Computed values

Compound, Space group, System, Functional, Result, measured
SeTe2, P1, biaxially strained by +1% in the (001) plane, r2SCAN+D3(BJ), E(ε) − E(0) 1.172 meV per atom; mean biaxial stress (tension positive) 0.573 GPa, -
In3TaS4, I-43m, -, DD-RSH-CAM, computed band-gap energy 2.75 eV, -
r-BN, -, -1% [11-20] uniaxial strain, rev-vdW-DF2, "lowest Γ-point phonon frequency excluding acoustic modes (imaginary reported as negative) 738.0 cm^-1; average lattice thermal conductivity at 300 K 188.9 W m-1 K-1; lattice thermal conductivity perpendicular to the c axis at 300 K 280.0 W m-1 K-1; isotopically pure lattice thermal conductivity κ_pure at 300 K, averaged over x, y and z 237.2 W m-1 K-1", "unstrained BN (cubic, F-43m): thermal conductivity 6 W/(cm K), or 600 W/(m K) (polycrystal); unstrained BN (h-BN, P63/mmc): thermal conductivity 602 W/(m K) (in the basal plane, 298 K, trilayer, uncertainty 247)"
BaLaCoSe4, I4mm, -, GGA-PBEsol, average volume per atom 24.5 A^3/atom, -
PtGaSi, F-43m, -, SG4, lowest Γ-point phonon frequency excluding acoustic modes (imaginary reported as negative) 188.0 cm^-1, -
ScY3Ag2, P4/mmm, constrained to the LaY3Ag2 lattice, r²SCAN, "DOS within ~0.2 eV of EF 1.204 states/eV per atom; orientationally averaged unscreened plasma frequency 3.381 eV; unscreened plasma energy in the basal plane 3.864 eV; bulk resistivity × MFP, directional mean 14.46 10⁻¹⁶ Ω m²; ρλ perpendicular to the c-axis 11.33 10⁻¹⁶ Ω m²; (ρλ)_c 32.33 10⁻¹⁶ Ω m²", -
ordered BeSn0.5Ge0.5As2, I-4, biaxially strained by +1% in the (001) plane, HSE06, a-axis length 5.555 Å; cell length c 10.98 Å; density 4.989 g/cm^3; mean nearest-neighbour distance 2.334 Å; minimum first-shell distance around Sn 2.598 Å; largest Sn–ligand distance in the first coordination shell 2.598 Å, -
CuCNTe, R3m, -, GGA-PBEsol, C13 24.86 GPa; C33 157.8 GPa; C44 7.47 GPa; νH 0.350; polycrystalline longitudinal sound velocity 3.937 km/s; transverse elastic wave velocity in the polycrystal 1.891 km/s, -
Sc4Pb3Ge, Cm, -, GGA-PBEsol, DOS within ~0.4 eV of EF 0.614 states/eV per atom; highest phonon frequency at q = 0 for the cell used in the calculation 228.8 cm^-1; ΔH_mix relative to ScPb (Cmcm) and ScGe (Cmcm) 56.45 meV per atom, -
Mg4SeTe3, I-42m, -, r2SCAN+D4, average high-frequency dielectric constant 4.822; static refractive index n(0) averaged over directions 2.196; signed birefringence (nε − nω) 0.004, -
AuSnAs, P3m1, -, HSE06, lowest Γ-point phonon frequency excluding acoustic modes (imaginary reported as negative) 88.55 cm^-1, -
ordered Sc0.5Ga0.5N, R-3m, +1.6% [11-20] uniaxial strain, evGW0@r2SCAN, computed minimum direct energy gap 4.179 eV, -